Q: What does HSE give for InHgK3S4 (P2_12_12_1)?
A: The computed energy gap is 2.8 eV.

Q: What does HSE give for strontium tungsten oxide (P4/nbm)?
A: The computed energy gap is 5.4 eV.

Q: What does r²SCAN give for Pt5Si4 (P2_1/m)?
A: The computed energy gap is 0.0 eV.

Task: estimate the r²SCAN result for MgAcSrAsO6 (P4_2/mmc).
Answer: computed energy gap 3.6 eV